| formula | symmetry | system | functional | remark | formation energy [eV] |
|---|---|---|---|---|---|
| NiRu$_{2}$Mo$_{3}$ | No. 187 | neutral Mo vacancy (V$_\text{Mo}$) (next to 6 Mo, 3 Ni and 3 Ru), 54-site supercell, all Δμ = 0 relative to the elemental phases | PBEsol | doubtful | 2.37 |